Calculated properties

HSE run on orthorhombic Si₂N₂O (disilicon dinitride oxide) [Cmc2₁], +3% biaxial strain in the (010) plane finished: theoretical bandgap = 5.87 eV
r²SCAN run on TaNbGa6 [P4/mmm], +1.5% biaxial strain in the (001) plane finished: theoretical bandgap = 0.00 eV
HSE06@PBE run on B4 magnesium monosulfide finished: theoretical bandgap = 4.49 eV
WC run on orthorhombic MoRuSiGe [Pmm2] finished: theoretical bandgap = 0.00 eV